Calculated properties

DFT-PBEsol run on HfO8TiZr2 [I-42m], neutral Zr vacancy (V_Zr), supercell of 24 atoms (remark: doubtful) finished: net spin magnetisation per cell = 2 μB, largest on-site spin moment = 0.584 μB
DFT-HSE06 run on GeSi7 [P-43m], Ge-site P (P_Ge), 1 in every 4 substituted (remark: doubtful) finished: net spin magnetisation per cell = 0.248 μB, largest on-site spin moment = 0.002 μB
DFT-HSE06 run on Mn5O8 [C2/m], neutral O vacancy (site 2 of 3), 26-atom cell finished: net spin magnetisation per cell = 0.000 μB, largest on-site spin moment = 3.923 μB
DFT (LDA) run on Mo4STe7 [P3m1], neutral Te vacancy (V_Te) (site 3 of 7), supercell of 36 atoms finished: net spin magnetisation per cell = 0.001 μB, largest on-site spin moment = 0.001 μB